Computed values

r2SCAN predicts that TiRuPtCu in Pmmm, #47 has a ΔEf of -0.5 eV per atom.

r2SCAN+rVV10 predicts that Ra3TeSe2 in P-3m1 has a ΔEf of -2.2 eV per atom.

r2SCAN+U gives NaTl2V3F12 in R-3m, #166 a ΔEf of -2.9 eV per atom.

r2SCAN gives DyPN2 in Pmmn, #59 a ΔEf of -1.2 eV per atom.

r2SCAN predicts that Sc3Cu in Pnma, #62 has a ΔEf of -0.1 eV per atom.

r2SCAN+U predicts that NaNpO(PO4) in C2/c, #15 has a ΔEf of -2.9 eV per atom.

r2SCAN gives Mg2Rh5B2As in P4/mbm a ΔEf of -0.6 eV per atom.

r2SCAN+rVV10 predicts that RbTlBiBr6 in P312 has a ΔEf of -1.0 eV per atom.

r2SCAN+rVV10 predicts that Na2AgOsCl8 in P2/m, #10 has a ΔEf of -1.1 eV per atom.

r2SCAN predicts that Y3Ru2Ge7 in Cmmm, #65 has a ΔEf of -0.6 eV per atom.

r2SCAN gives Y5Ag in P4/mmm, #123 a ΔEf of -0.1 eV per atom.

r2SCAN predicts that Hf2In2C in R-3m, #166 has a ΔEf of -0.6 eV per atom.